{"compound": "4H-SiC", "space_group": "P6_3mc", "system": "B on the Si site, polytype: 4H, site: Si (hexagonal), charge: -1 e", "method": "hybrid DFT (HSE06)", "distance from B to C (the 4 nearest C) [Å]": 1.77, "stretching force constant between B and C (the 4 nearest C) [eV/Å²]": 3.1}
{"compound": "C", "space_group": "Fd-3m", "system": "B on C's site, neutral, 1 unpaired electron", "method": "DFT (r2SCAN)", "remark": "rough, as its electronic state depends on the k-points", "distance from B to C (the 3 nearest C) [Å]": 1.57, "distance from B to C (the 4th nearest C) [Å]": 1.61}